Calculated properties

1. LiLa2CuO2S2 (space group P-4m2, no. 115), +1.6% biaxial strain parallel to (100): r2SCAN+D4 volume 17.3 Å³/atom
2. Cr2TiNbHf2N6 (space group C2, no. 5): LDA density of states within about 0.4 eV of the Fermi level 0.459 states/eV per atom, spin polarisation near the Fermi level -1.76 %, largest spin moment on one atom 2.129 μB
3. Si3GeTe4I4 (space group P1, no. 1), -2.25% biaxial (010) strain at constant perpendicular cell length: r2SCAN+D3(BJ) calculated band gap 0.98 eV
4. Sn3S4Se2 (space group C2/m, no. 12), uniaxial strain ∥ [010]: -1.5%: HSE06+D3(BJ) calculated smallest direct gap 1.916 eV, energy relative to the unstrained cell 2.050 meV/atom, uniaxial stress, positive in tension -1.937 GPa
5. Ag3VSSe3 (space group R3m, no. 160): HSE formation energy -0.46 eV/atom
6. Zn3NF3 (space group Pm-3m, no. 221): PET-MAD-S 1.6 (machine-learned potential) longitudinal speed of sound in a polycrystal 6.099 km/s, transverse speed of sound in a polycrystal 3.180 km/s, elastic Debye temperature 477.2 K
7. yttrium platinum silicide (Y2Pt3Si) (space group R-3m, no. 166), in the Y2Rh3Si lattice: HSE12s density of states within about 0.2 eV of the Fermi level 0.344 states/eV per atom
8. Ag2CdSiSSe3 (space group Cm, no. 8), -1% biaxial strain parallel to (001): HSE12 calculated smallest direct gap 1.984 eV, energy relative to the unstrained cell 0.932 meV/atom, mean in-plane stress, positive in tension -0.604 GPa
9. sodium lithium strontium oxide (Na3LiSr2O4) (space group Cm, no. 8): GGA-PBEsol shear modulus (Hill average) 40.04 GPa, Young's modulus (Hill average) 99.14 GPa, highest zone-centre vibration of the computed cell 465.4 cm⁻¹, energy of mixing from Na2SrO2 and Li2SrO2 in the P-3m1 structure 20.01 meV/atom, Poisson's ratio (Hill average) 0.238, longitudinal speed of sound in a polycrystal 5.674 km/s
10. Ru-Sn compound RuSn2 (space group I4/mcm, no. 140), +1.6% biaxial (100) strain at constant perpendicular cell length: optB88-vdW density of states within about 0.2 eV of the Fermi level 0.669 states/eV per atom
11. LaGaOTe2 (space group Pca21): GGA-PBEsol volume 24.4 Å³/atom
12. rubidium zinc antimonide (RbZnSb) (space group F-43m, no. 216): LDA (remark: doubtful: the cell is unstable against strain in DFT) elastic constant C11 82.70 GPa, elastic constant C12 10.03 GPa, elastic constant C44 -5.71 GPa
13. potassium nitride (KN3) (space group P4/mmm, no. 123): SevenNet-l3i5+D3(BJ) (machine-learned potential) shear modulus (Hill average) 6.78 GPa, Young's modulus (Hill average) 18.78 GPa, elastic constant C11 44.68 GPa, elastic constant C12 13.68 GPa, elastic constant C13 13.94 GPa, elastic constant C33 79.56 GPa
14. Nb-Mo-Co compound NbMoCo6 (space group P4/mmm, no. 123): SOGGA magnetic moment 0.42 μB/atom
15. Mg4PdSn (space group I422): r²SCAN volume 21.1 Å³/atom
16. Sn2SiGe3 (space group P3m1, no. 156): PET-OMat-S (machine-learned potential) formation energy 0.09 eV/atom
17. V-Rh compound V8Rh (space group I4/mmm, no. 139): PET-OMat-S (machine-learned potential) elastic constant C44 44.27 GPa, Poisson's ratio (Hill average) 0.369, longitudinal speed of sound in a polycrystal 6.090 km/s, transverse speed of sound in a polycrystal 2.772 km/s, elastic Debye temperature 391.3 K
18. Au3TaS3Te (space group R3m, no. 160): r²SCAN lowest optical phonon at the zone centre (negative if imaginary) 16.71 cm⁻¹
19. Si2CN4 (space group Aea2), -1.2% uniaxial strain along [100]: GFN1-xTB (tight binding) energy relative to the unstrained cell 0.780 meV/atom, uniaxial stress, positive in tension -1.444 GPa
20. tin oxide (SnO) (space group Pca2_1, no. 29): r2SCAN+rVV10 longest distance from Sn to its first shell of neighbours 2.118 Å
21. Sn4HgSeTe4 (space group R3m, no. 160): r²SCAN density 6.861 g/cm³, mean distance to the nearest neighbour 3.038 Å, lattice constant a 4.441 Å, lattice constant c 53.76 Å, mean distance from the Hg site to its 6 nearest neighbours 3.064 Å
22. LuBiO2I2 (space group P4mm, no. 99): r2SCAN+D3(BJ) (remark: without LO-TO splitting) highest zone-center phonon 483 cm-1
23. calcium aluminum gallium arsenide (Ca3AlGaAs4) (space group C2, no. 5): r²SCAN electron effective mass 0.42 m_e
24. Sr-Rh-Sn compound SrRh3Sn2 (space group P6mm, no. 183): SOGGA formation energy -0.56 eV/atom
25. magnesium zinc selenide (MgZn2Se3) (space group I-4m2, no. 119): GGA-PBEsol static dielectric constant 9.2
26. silver barium iridium hydride (AgBaIrH6) (space group F-43m, no. 216): revTPSS volume 11.9 Å³/atom
27. Ti3Ga (space group Pm-3m): WC calculated band gap 0.00 eV
28. CuAl2-type Ta2Ni, +1% biaxial strain parallel to (100): HSE density of states within about 0.2 eV of the Fermi level 0.704 states/eV per atom, energy relative to the unstrained cell 3.331 meV/atom, mean in-plane stress, positive in tension 3.381 GPa
29. potassium sodium thallium iodide (K2NaTlI4) (space group P2/m, no. 10): GGA-PBEsol electron effective mass 0.48 m_e
30. lanthanum palladium lead silicide (LaPdPb2Si) (space group I4mm, no. 107): WC density of states within about 0.2 eV of the Fermi level 0.303 states/eV per atom
31. rock salt MgSe: HSE calculated smallest direct gap 3.602 eV [lab value: MgSe (zincblende, F-43m): band gap 4.0 eV]
32. TiMoGe2Si2 (space group Amm2, no. 38), uniaxial strain ∥ [001]: -1%: r²SCAN (remark: without LO-TO splitting) highest zone-center phonon 339 cm-1